Computed values

Ti3ScO6 (P2_1/m) by r²SCAN+U → maximum atomic magnetic moment μ_max 0.72 Bohr magnetons, magnetization 0.00 T
Ag2Th2N2TeSe (P4mm) by r2SCAN → energy relative to competing phases 22 meV atom⁻¹
HgPt (C2/m) by r2SCAN → shear modulus 29 GPa, Young modulus 81 GPa
Pt2Fe3LiO9 (P6_3/mcm) by r²SCAN+U → formation energy per atom -1.33 eV per atom